Calculated properties

Ti on Si's site at the Frank partial of interstitial type in Si (Fd-3m) (Burgers vector 1/3⟨111⟩, line along ⟨110⟩, fault plane (111), core structure: 5/7 ring, with every atom fourfold, one defect per 15.4 Å of line) was studied in dielectric-dependent r²SCAN hybrid on r²SCAN geometries (remark: the same calculation in r2SCAN missed its lab check), where its binding energy to the dislocation in charge state 0 (positive = attractive) equals 1.83 eV.